First-principles data

fcc Rh(100) roughened by a half-monolayer strip of its own atoms between two straight steps, steps about 13.4 Å apart, 72 Å² surface cell by DFT (r2SCAN) (remark: not checked against measurements) => k∥-conserving fraction of electron reflection 0.41, fraction of electron reflection that is interband 0.33